| compound | space group | system | functional | remark | result |
|---|---|---|---|---|---|
| ordered In0.5Al0.5P0.5Sb0.5 | P3m1, trigonal | (11-20)-oriented surface, 4.3 Å film | r²SCAN | doubtful: it includes the strain energy of another functional's geometry | surface energy 0.49 J/m² |
| ordered Sn0.5Ge0.5O2 | Pc, monoclinic | substitutional aluminum on the germanium site, 1 in 4 | PBE+D3(BJ) | - | net spin moment of the cell 1 μB; largest spin moment on one atom 0.362 μB |
| ordered Sn0.5Ge0.5Sb2Te4 | C2/m, monoclinic | two-dimensional structure, 1 layer | HSEsol | - | calculated smallest direct gap 0.993 eV |
| C5MoSi4 | R3m, rhombohedral | - | r²SCAN | doubtful: it includes the strain energy of another functional's geometry | energy of formation -0.12 eV per atom |